r2SCAN gives C₃H₅N₇O₇ (Pc) a r2SCAN band gap without spin-orbit coupling of 2.66 eV.

r2SCAN predicts that ZrTaNi₂ (Amm2) has a bare Drude plasma energy of 3.18 eV, a minimum unscreened plasma energy over polarizations of 2.70 eV, a lowest volume plasmon energy E_p of 16.47 eV, a solar absorptance at zero transmittance of 42 %, a daylight transmittance of a 10 nm film of 21 % and a hyperbolic bandwidth of 0.00 eV.

r²SCAN+rVV10 predicts that Y₈SiBi₅ (I4̄) has a plasma frequency of 1.55 eV, a square root of the mean-square Fermi velocity of 2.35 ×10⁵ m/s, a figure of merit ρ_0λ of 53.0 ×10⁻¹⁶ Ω m², an ω_p,min of 1.42 eV, a maximum Drude plasma frequency of 1.61 eV and a ρλ product along the best axis of 50.2 ×10⁻¹⁶ Ω m².

r2SCAN gives CaZnAl₂ (Cmcm) a color coordinate L* of 82, a redness (a*) of 1, a b* of -1 and a CIELAB chroma C* of 2.

r2SCAN predicts that ScIr₂Si₄ (Pnma) has a plasma frequency of 3.22 eV, a square root of the mean-square Fermi velocity of 5.44 ×10⁵ m/s, a figure of merit ρ_0λ of 27.0 ×10⁻¹⁶ Ω m², an ω_p,min of 1.77 eV, a maximum Drude plasma frequency of 4.67 eV and a ρλ product along the best axis of 13.2 ×10⁻¹⁶ Ω m².

r²SCAN+rVV10 gives Na₆MnSe₄ (P6₃mc) a nearest-neighbour Mn–Se distance of 2.52 Å and a nearest-neighbour Na–Se distance of 2.82 Å.

r2SCAN predicts that Au₂Zn₂Ga (Pmmn) has a N(E_F) of 0.29 per eV per atom.

r2SCAN gives FePt6Zn (P4/mmm) a formation enthalpy of -0.34 eV atom⁻¹.